Computed values

Q: What does r2SCAN give for a neutral Pd vacancy in CaPd2Sn [P63/mmc] (32-atom cell, from the pure elements)?
A: The defect formation energy is 1.07 eV.

Task: estimate the HSE06 result for the (11$\bar{2}$0) surface of LaCsSTe [R3m, rhombohedral] (4.5-Å-thick slab).
Answer: calculated smallest direct gap 3.268 eV

Task: estimate the HSE06 result for Zn$_{8}$BS$_{9}$ [R3m, rhombohedral] (far configuration) (remark: doubtful: it includes the strain energy of another functional's geometry).
Answer: interaction energy of the pair (negative for attraction) -0.258 eV

Q: What does r2SCAN+rVV10 give for Cr$_{4}$V$_{5}$ [I4/mmm, tetragonal]?
A: The volume is 12.2 Å³/atom.

Task: estimate the PBEsol result for Pt$_\text{Nb}$ in rock salt NbC (1 out of 27) (remark: doubtful).
Answer: substitution energy 4.96 eV

Q: What does TASK give for a (100)-cut slab of Al$_{2}$BaS$_{4}$ (roughly 8 angstroms thick, using the ordered phase's crystallographic axes, outermost sulfur atoms replaced by tellurium)?
A: The ionization energy is 6.19 eV.

Q: What does HSE06 give for the (11$\bar{2}$0) surface of HgAsP [R3m, rhombohedral] (10.2-Å-thick slab)?
A: The ionization energy is 4.71 eV.

Task: estimate the r2SCAN+SOC result for the (010) surface of TaMoSi [Ima2] (9.0 Å film) (remark: doubtful: it includes the strain energy of another functional's geometry).
Answer: surface energy 3.14 J/m2

Task: estimate the HSE06 result for Cs2KRbTeSe5 [Cm].
Answer: volume 37.4 Å³/atom

Q: What does HSE06 give for Ca5MgS6 [C2/m]?
A: The shortest distance between two atoms is 2.709 Å.

Q: What does PBEsol give for the (101) surface of ScHf4Zn5 [P4/mmm] (9.6 Å film)?
A: The surface energy is 2.04 J/m2.

Q: What does LDA give for O$_\text{N}$ in Zr$_{3}$GeN [Cmcm, orthorhombic] (1 out of 6) (remark: doubtful: it includes the strain energy of another functional's geometry)?
A: The substitution energy is -1.45 eV.

Task: estimate the DD-RSH-CAM result for ZnMgSi$_{2}$P$_{4}$ [I$\bar{4}$, tetragonal].
Answer: calculated band gap 2.00 eV

Task: estimate the PBEsol result for Pd$_\text{Nb}$ in fergusonite NbYO$_{4}$ [C2/c, monoclinic] (1 out of 8).
Answer: substitution energy 10.44 eV

Q: What does r2SCAN give for Zr3Co3ZnHg2 [Amm2] (remark: doubtful)?
A: The bulk modulus is 123 GPa.

Q: What does r2SCAN+D3(BJ) give for a 2D form of Al$_{2}$Mg$_{2}$S$_{2}$Se$_{3}$ [P$\bar{3}$m1, trigonal] (layer number N = 1)?
A: The calculated smallest direct gap is 2.294 eV.

Task: estimate the rev-vdW-DF2 result for Mo$_{4}$Ti [R$\bar{3}$m, rhombohedral].
Answer: density of states within about 0.2 eV of the Fermi level 0.559 states/eV per atom

Task: estimate the r2SCAN+D4 result for I$_\text{Se}$ (site 1 of 3) in ordered SiS$_{0.5}$Se$_{1.5}$ [Cm, monoclinic] (1 out of 24).
Answer: net spin moment of the cell 1 μB and largest spin moment on one atom 0.141 μB

Task: estimate the MACE-MPA-0 (machine-learned potential) result for Ti$_\text{Hf}$ (14-fold site) in Ti2Ni-type PtHf$_{2}$ (1 out of 16).
Answer: substitution energy 0.21 eV

Q: What does optB88-vdW+SOC give for Co$_\text{Al}$ in C38-type AlMnGe (Co doping level: 25%)?
A: The density of states within about 0.4 eV of the Fermi level is 0.539 states/eV per atom, the net spin moment of the cell is 9.558 μB, the largest spin moment on one atom is 2.068 μB and the largest orbital moment on one atom, in size is 0.103 μB.

Task: estimate the PBEsol result for Pb substituting for Nb (6-fold site) in Nb3Si2 [P4/mbm] (1 in 18).
Answer: density of states within about 0.4 eV of the Fermi level 0.561 states/eV per atom

Task: estimate the MACE-MPA-0 (machine-learned potential) result for a neutral Nb interstitial in Ba2BiNbO6 [R3] (30-atom cell, from the pure elements).
Answer: defect formation energy 0.56 eV

Q: What does SevenNet-0 (machine-learned potential) give for VAs4 [C2/c]?
A: The volume is 19.5 Å³/atom.

Q: What does r2SCAN give for Vac$_\text{P}$[0] in PNO [I2$_{1}$2$_{1}$2$_{1}$, orthorhombic] (48-atom supercell)?
A: The net spin moment of the cell is 1 μB and the largest spin moment on one atom is 0.245 μB.

Task: estimate the PBEsol result for Al$_\text{Ni}$[0] in Al$_{5}$Ni$_{2}$CoRu$_{2}$ [P4/mmm, tetragonal] (40-atom supercell).
Answer: density of states within about 0.4 eV of the Fermi level 0.485 states/eV per atom, spin polarisation near the Fermi level 1.40 % and largest spin moment on one atom 0.494 μB

Q: What does r2SCAN+SOC give for Hg$_{2}$Pd$_{2}$La [Fmmm, orthorhombic]?
A: The density of states within about 0.4 eV of the Fermi level is 0.523 states/eV per atom.

Q: What does BEEF-vdW give for the (11-20) surface of MgYAu4Zn2 [R-3m] (11.2 Å film) (remark: doubtful: it includes the strain energy of another functional's geometry)?
A: The surface energy is 0.91 J/m2.

Q: What does HSE06 give for the (11$\bar{2}$0) surface of MgCN$_{2}$ [R$\bar{3}$m, rhombohedral] (4.9-Å-thick slab)?
A: The ionization energy is 5.82 eV.

Q: What does PET-MAD-S 1.6 (machine-learned potential) give for the (100) surface of TiMoN [P4/nmm] (6.1 Å film)?
A: The surface energy is 3.18 J/m2.

Q: What does HSE06+D3(BJ) give for a 2D form of HfSbSe$_{4}$ [C2/m, monoclinic] (layer count 4) (remark: doubtful)?
A: The work function is 5.77 eV.

Task: estimate the r2SCAN result for the (10$\bar{1}$0) surface of Ni$_{3}$SrGe$_{2}$ [P6$_{3}$/mmc, hexagonal] (10.4-Å-thick slab).
Answer: density of states within about 0.2 eV of the Fermi level 0.751 states/eV per atom

Task: estimate the LDA (VWN) result for AlCuPt$_{2}$ [P4/mmm, tetragonal].
Answer: density of states within about 0.4 eV of the Fermi level 0.214 states/eV per atom